Calculated properties

Na2O6RuTa (space group P21/c) was studied in DFT-r2SCAN, where its density equals 6.29 g/cm³, its energy above competing phases equals 20 meV/atom and its cohesive energy equals 5.48 eV/atom.